formula; space group; case; theory; computed band gap [eV]
AlAuS₂; R-3m; +2% biaxial strain in the (0001) plane, other dimensions held; HSE; 2.58